Simulation summary

When an O atom (bonded to 3 In and 1 Ga; to 2 In and 1 Ga without the defect; 2.21 Å from the defect) at interstitial H (charge -1; as H on metal; nearest metals Ga at 1.8 Å, In at 1.9 Å, Ga at 2.5 Å, Ga at 2.9 Å and Ga at 3.1 Å) in amorphous ternary oxide containing indium and gallium in a mole ratio of 2 to 1 is calculated with HSE06 on r²SCAN geometries (remark: such values missed their lab check; a learned potential made the glass; usually not the lowest form at this charge), the C_Q(¹⁷O) is -2.31 MHz.